Q: What does SCAN+rVV10 give for KRbLiVTe4 (space group I-4)?
A: The volume is 37 Å³/atom.

Task: estimate the DFT (PBEsol) result for Pb3Ga2La4Ge3 (space group C2, #5).
Answer: volume 27 Å³/atom

Q: What does DFT (r2SCAN) give for Ir6CoFe2 (space group P-31m, #162)?
A: The volume is 14 Å³/atom.

Q: What does DFT (PBEsol) give for MoNb6 (space group C2/m, #12)?
A: The volume is 17 Å³/atom.

Task: estimate the DFT (r2SCAN) result for BeGaB (space group F-43m).
Answer: volume 10 Å³/atom

Task: estimate the HSEsol result for Al3As2Sb (space group I-4m2, #119).
Answer: volume 24 Å³/atom

Task: estimate the DFT (PBEsol) result for Ga4Al3N5P2 (space group Cm).
Answer: volume 13 Å³/atom

Q: What does DFT (PBEsol) give for AuCaBaSb (space group F-43m, #216)?
A: The volume is 29 Å³/atom.